Relaxed structures from a DFT study of these cases:
- solid Fe2(CO)6(Se2); molecular crystal
- gaseous Fe2(CO)6(Se2)

They can include metastable forms, forms that only their symmetry keeps from distorting, and reference structures, such as a clean host or a free molecule. Many lattices were held, and may come from another functional.

The crystal (Fe2(CO)6(Se2)), relaxed in rev-vdW-DF2 with the lattice free:
{"group": "P-1", "cell": {"a": 6.562, "b": 7.592, "c": 11.687, "alpha": 85.75, "beta": 75.15, "gamma": 77.95}, "sites": [["C", "2i", 0.036, 0.0425, 0.2631], ["C", "2i", 0.1538, 0.7991, 0.0921], ["C", "2i", 0.337, 0.4062, 0.1444], ["C", "2i", 0.3678, 0.4786, 0.7896], ["C", "2i", 0.4045, 0.2958, 0.3543], ["C", "2i", 0.4484, 0.9067, 0.1696], ["Fe", "2i", 0.2063, 0.8304, 0.2296], ["Fe", "2i", 0.3647, 0.4993, 0.2718], ["O", "2i", 0.0729, 0.8165, 0.7142], ["O", "2i", 0.1191, 0.7794, 0.0019], ["O", "2i", 0.1911, 0.4615, 0.8294], ["O", "2i", 0.3222, 0.3412, 0.0607], ["O", "2i", 0.3927, 0.0404, 0.8667], ["O", "2i", 0.4332, 0.1588, 0.4054], ["Se", "2i", 0.0015, 0.6342, 0.352], ["Se", "2i", 0.267, 0.7271, 0.4181]]}

A free molecule (6 C, 2 Fe, 6 O and 2 Se atoms), relaxed in rev-vdW-DF2:
16
pbc="F F F"
O 2.681 0.435 1.63
O -0.198 -2.777 1.511
O 2.986 -2.62 -1.528
O -2.711 -0.526 1.551
O 0.168 2.686 1.67
O -2.958 2.704 -1.433
C 1.99 -0.069 0.844
C 0.256 -2.003 0.773
C 2.18 -1.914 -1.082
C -2.005 0.022 0.809
C -0.271 1.956 0.88
C -2.16 1.973 -1.012
Se -0.755 -0.807 -1.999
Se 0.792 0.919 -1.936
Fe 0.962 -0.849 -0.355
Fe -0.956 0.868 -0.324
